Simulation summary

Crystal	Space group	System	Theory	Remark	Result
MgHg2SeTe2	P3m1	-	TM	-	cell volume per atom 31.8 Å^3/atom
Ag2Cu3In5	P3m1	-	PET-OMat-S (machine-learned potential)	-	formation energy from the elements 0.12 eV/atom
In3AlRh2Cu2Fe4Hf4	Fmm2	-1% biaxial strain in the (001) plane	PBEsol+DMFT	-	largest screened d-shell local moment in the paramagnetic phase 0.890 μB; largest instantaneous d-shell magnetic moment 1.858 μB; mass enhancement factor 1.973
IrBaK2O4	I-4m2	+1% biaxial strain in the (001) plane	optB88-vdW	-	magnetic moment per atom 0.00 μB/atom
Li3AsSSe3	Cc	-	mBEEF	doubtful: it includes the strain energy of another functional's geometry	relative energy vs. the Cm ordering with 50% heteroatomic pairs 214.4 meV atom⁻¹
Ti3Co2Cu2	I4/mmm	-	r2SCAN+rVV10	-	magnetic moment per atom 0.21 μB/atom
GaCr7	I4/mmm	-	SOGGA	doubtful	average DOS within approximately ±0.2 eV of the Fermi level 0.551 states/eV per atom; spin polarisation near the Fermi level 6.32 %; maximum atom-resolved spin moment 1.197 μB
Ti2FeSi2	P4/mbm	+1% biaxial strain in the (100) plane	BEEF-vdW	-	magnetic moment per atom 0.18 μB/atom
Al3Ga3S6TeSe2	Cm	+2% biaxial strain in the (001) plane	TASK	-	hole effective mass (harmonic mean over directions) 0.885 m_e
Ge3Si3C4	Imm2	-	r2SCAN	-	a-axis lattice constant 3.256 Å; cell parameter along the b axis 3.315 Å; lattice parameter c 23.84 Å; ρ 4.519 g cm⁻³; ⟨d_NN⟩ 1.958 Å; distance from carbon to the closest atom in its first coordination shell 1.924 Å
SnAuBa	Pmmm	-	HSE06	doubtful: it includes the strain energy of another functional's geometry	formation energy from the elements -0.67 eV/atom
SnGeSTe	Pm	-3% uniaxial strain along [010]	rev-vdW-DF2	-	strain-induced change in total energy 3.889 meV atom⁻¹; uniaxial stress σ (positive in tension) -1.567 GPa
ScYO4	Cm	-1% biaxial strain in the (001) plane	HSE06	-	longest O bond length in the first coordination shell 2.300 Å; strain component in the direction normal to (001) 0.997 %
MnAuF6	R-3	-	PBEsol	-	average DOS within approximately ±0.2 eV of the Fermi level 0.593 states/eV per atom; spin polarisation near the Fermi level 98.49 %; maximum atom-resolved spin moment 2.706 μB
NaPbMnH6	F-43m	-	PBEsol+SOC	-	average DOS within approximately ±0.2 eV of the Fermi level 0.364 states/eV per atom; maximum atom-resolved spin moment 2.127 μB; magnitude of the largest atomic orbital magnetic moment 0.027 μB
Mo2VN	P63/mmc	-	SevenNet-0 (machine-learned potential)	-	cell volume per atom 12.5 Å^3/atom